First-principles data

| Crystal | Symmetry | Theory | Remark | Result |
|---|---|---|---|---|
| Cu2SiO4 | P2/c | r2SCAN meta-GGA | - | highest magnetic moment on any atom 0.61 Bohr magnetons; net magnetization 0.00 T; ferromagnetic stabilization energy relative to the lowest competing magnetic order -28.3 meV per magnetic atom |
| In2VAsSe6 | P21/m | r2SCAN+rVV10 | the magnetic order is undecided | highest magnetic moment on any atom 1.85 Bohr magnetons; net magnetization 0.09 T; magnitude of the spin polarization at the Fermi level 64 %; ferromagnetic stabilization energy relative to the lowest competing magnetic order 0.0 meV per magnetic atom |
| MgV$_2$O$_{10}$P$_2$ | #12 | r2SCAN+U | - | highest magnetic moment on any atom 0.72 Bohr magnetons; net magnetization 0.00 T; ferromagnetic stabilization energy relative to the lowest competing magnetic order -1 meV per magnetic atom |
| BaCaPd2O5 | R3, no. 146 | r2SCAN meta-GGA | - | highest magnetic moment on any atom 0.12 Bohr magnetons; net magnetization 0.00 T; magnitude of the spin polarization at the Fermi level 78 %; ferromagnetic stabilization energy relative to the lowest competing magnetic order 6 meV per magnetic atom |
| NiMg$_3$O$_4$ | #139 | DFT (PBEsol) | - | highest magnetic moment on any atom 1.34 Bohr magnetons; net magnetization 0.00 T; ferromagnetic stabilization energy relative to the lowest competing magnetic order -268 meV per magnetic atom |
| VRu$_2$O$_7$ | #131 | r2SCAN+rVV10 | - | highest magnetic moment on any atom 0.45 Bohr magnetons; net magnetization 0.00 T; magnitude of the spin polarization at the Fermi level 0.00 %; ferromagnetic stabilization energy relative to the lowest competing magnetic order -28 meV per magnetic atom |
| Sn$_2$Mo$_3$Ti | #164 | r2SCAN meta-GGA | the magnetic order is undecided | highest magnetic moment on any atom 0.19 Bohr magnetons; net magnetization 0.05 T; magnitude of the spin polarization at the Fermi level 26 %; ferromagnetic stabilization energy relative to the lowest competing magnetic order 1 meV per magnetic atom |
| Tm3Fe4Ge4 | Immm | r2SCAN meta-GGA | 4f moments left out | highest magnetic moment on any atom 2.62 Bohr magnetons; net magnetization 0.00 T; magnitude of the spin polarization at the Fermi level 0.00 %; ferromagnetic stabilization energy relative to the lowest competing magnetic order -77 meV per magnetic atom |
| Mo$_2$SrO$_5$ | #166 | r2SCAN meta-GGA | - | highest magnetic moment on any atom 0.99 Bohr magnetons; net magnetization 0.00 T; magnitude of the spin polarization at the Fermi level 0.00 % |
| GaInCuNiCo$_2$Ti$_2$ | #25 | r2SCAN meta-GGA | - | highest magnetic moment on any atom 1.46 Bohr magnetons; net magnetization 0.30 T; magnitude of the spin polarization at the Fermi level 16 %; ferromagnetic stabilization energy relative to the lowest competing magnetic order 10 meV per magnetic atom |
| MoAl$_3$O$_6$ | #146 | r2SCAN+U | - | highest magnetic moment on any atom 1.73 Bohr magnetons; net magnetization 0.00 T; ferromagnetic stabilization energy relative to the lowest competing magnetic order -3 meV per magnetic atom |
| ZrMnFe | P3m1 | r2SCAN meta-GGA | - | highest magnetic moment on any atom 3.03 Bohr magnetons; net magnetization 0.00 T; magnitude of the spin polarization at the Fermi level 0.00 %; ferromagnetic stabilization energy relative to the lowest competing magnetic order -8 meV per magnetic atom |
| AlCu$_2$Fe$_6$ | #148 | r2SCAN meta-GGA | - | highest magnetic moment on any atom 2.62 Bohr magnetons; net magnetization 1.63 T; magnitude of the spin polarization at the Fermi level 52 %; ferromagnetic stabilization energy relative to the lowest competing magnetic order 58 meV per magnetic atom |
| V$_2$NbO$_6$ | #7 | r2SCAN+U | - | highest magnetic moment on any atom 1.41 Bohr magnetons; net magnetization 0.36 T; ferromagnetic stabilization energy relative to the lowest competing magnetic order 4.8 meV per magnetic atom |
| Ba3RuO5 | Cmmm | r2SCAN meta-GGA | the magnetic order is undecided | highest magnetic moment on any atom 1.17 Bohr magnetons; net magnetization 0.07 T; magnitude of the spin polarization at the Fermi level 46 %; ferromagnetic stabilization energy relative to the lowest competing magnetic order -1 meV per magnetic atom |
| SiN$_2$O$_7$ | #2 | HSE06+D3 | the magnetic order is undecided | highest magnetic moment on any atom 0.55 Bohr magnetons; net magnetization 0.08 T |